Computed values

Calculations on SrTiO3 perovskite with 2 La on Sr sites and 1 strontium vacancy per 4 f.u. (lowest arrangement found, stress-free, space group Amm2, pseudocubic axes a ≤ b ≤ c, single domain at 0 K and fixed strain) with LDA (remark: the same calculation in r2SCAN+rVV10 missed its lab check; a very soft mode makes the permittivity uncertain along one axis; the cell is polar, so this may be a frozen ferroelectric's response; omits the quantum motion that keeps real SrTiO3 non-polar) yield a mean static permittivity of 139, a static permittivity along a of 216, a static permittivity along b of 101 and a static permittivity along c of 101.
With rev-vdW-DF2 with HSE06 band edges, we obtain for interstitial Ti in WO3 (P21/c) (with the pure elements as reservoirs) (remark: a lower state may be missing; not checked against measurements) a formation energy with Fermi level in mid gap of -8.77 eV and a most stable charge with Fermi level in mid gap of 4 e.
Calculations on the Si vacancy at the Frank partial of interstitial type in Si (Fd-3m) (Burgers vector 1/3⟨111⟩, line along ⟨110⟩, fault plane (111), core structure: 5/7 ring, with every atom fourfold, one defect per 15.4 Å of line) with r2SCAN (remark: this method missed its lab check) yield a binding energy to the dislocation (positive if they attract, charge 0) of 2.67 eV and a binding energy to the dislocation (positive if they attract, charge +1) of 2.83 eV.
With PBEsol, we obtain for L12 InZr3 (cell and coordinates from the r²SCAN meta-GGA) a ballistic conductance per area (across the (001) plane) of 0.498 ×10¹⁵ S/m², a ballistic conductance per area (across the (110) plane) of 0.506 ×10¹⁵ S/m² and a ballistic conductance per area (across the (111) plane) of 0.487 ×10¹⁵ S/m².
Calculations on the reaction MoO2Cl2 → MoO2Cl* + Cl* at a full inhibitor layer of 2,2,6,6-tetramethyl-3,5-heptanedione (enol) (bound by Hthd → C11H19O2* + ½ H2; 1.3 per nm²) on bare Mo(110) (1.54 nm² cell, gas at 10 Pa) with transition-state theory on r2SCAN+rVV10 (remark: not checked against measurements; an upper limit; with estimated vibrations) yield a log10 of the net rate per site in s⁻¹, ignoring competing reactions (250 °C) of 4.2, a log10 of the net rate per site in s⁻¹, ignoring competing reactions (400 °C) of 4.2 and a log10 of the net rate per site in s⁻¹, ignoring competing reactions (550 °C) of 4.1.
Calculations on gaseous B(CH3)2(OCHO) with ωB97X-D3(BJ) yield a dipole moment of 1.78 D.
Calculations on wurtzite ZnO with Mg on 41.7% of the cation sites (stress-free, one quasi-random Zn28Mg20O48 cell, lowest unconstrained path found for polarization reversal in 48 formula units) with PBEsol (remark: not checked against measurements; its saddle is one of uniform reversal) yield a switching barrier of 46.1 meV per formula unit.
Calculations on the reaction HfI4 → HfI3* + I* at a full inhibitor layer of acetic acid (bound by AcOH → C2H3O2* + ½ H2; 7.4 per nm²), less one molecule per cell, on clean (110) facet of W (in-plane cell area 1.48 nm²) with r2SCAN+rVV10 (remark: the inhibitors move aside, over an unknown barrier) yield a reacting Hf-I distance at the transition state of 4.11 Å and a reacting I-W distance at the transition state of 2.79 Å.